r2SCAN gives substitutional C at the O site in an amorphous HfO2 stack between TiN(001) electrodes (3-fold Hf-coordinated site in a-HfO2, 8.3 Å from the electrode's outermost plane at interface 1, 8.6×10¹³ cm⁻²) (remark: one site in one model; includes a wider rearrangement of the stack; a lone defect's would differ; not checked against measurements) a formation energy at the electrode's Fermi level (against graphite and O2 molecules) of 6.06 eV.